formula  symmetry  case  theory  remark  r2SCAN dissociative adsorption energy of CH4 (adjacent fragments) [eV]
Cd5Te4S  R3m, rhombohedral  (11-20) face  r2SCAN  on (11−20), C next to Cd, H to S  1.48